[r2SCAN+rVV10 with HSE06 band edges] Pnma NiGe(001) on P63/mmc SrCuAs(10-10) (remark: this method failed a lab check: a barrier's change between two metals on one substrate): n-type SBH = 0.629 eV, p-type SBH = -0.105 eV
[r2SCAN+rVV10] monoclinic In2Ge2O7(010)/monoclinic BiVO4(11-1) stack: separation work = 1.08 J m⁻², minimum distance across the interface d_min = 2.09 Å, interfacial dipole = 0.0753 eV
[r2SCAN+rVV10] MoTeS on ZrSeS: interlayer binding energy per unit area = 15.5 meV/Å², interfacial distance = 3.29 Å, interfacial dipole = -0.00241 eV
[r2SCAN+rVV10] Fm-3m Ac(111) on P6/mmm TaB2(0001): separation work = 3.20 J m⁻², minimum distance across the interface d_min = 2.68 Å, ΔΦ (Ac relative to TaB2) = -3.20 eV